Formula, System, Functional, Remark, Segregation energy from a substitutional site in bulk MoSi2 (negative if bound) (most stable site) [eV]
Sb-for-Si substitution at the coincidence interface of TiN(001) on tetragonal MoSi2(110), "one solute atom per 1.06 nm², matched at 6:12 surface cells, rotated by 1.7°, TiN strained by 2.7% and -3.8%", RPBE, "not checked against measurements; an idealized interface, with no sites tried inside the TiN", -1.02
Al substituting for Si at the coincidence interface of tetragonal MoSi2(110) with two sheets of graphene, "one solute atom per 0.71 nm², matched at 4:13 surface cells, rotated by 13.9°, graphene strained by 2.1% and 1.8%", r2SCAN+rVV10, "not checked against measurements; an idealized interface, with no sites tried inside the graphene", -0.28